According to HSE06, Ag12CuAu3Te6S2 (R32) has a theoretical Eg of 0.76 eV.
According to r2SCAN+rVV10, CmTeI (Pmmn) has a theoretical Eg of 1.88 eV.
According to r2SCAN+rVV10, Sc4RuIrCuCd (P4/mmm) has a theoretical Eg of 0.00 eV.
At the r2SCAN+rVV10 level, MgGa2As2 (R-3m) shows a theoretical Eg of 0.00 eV.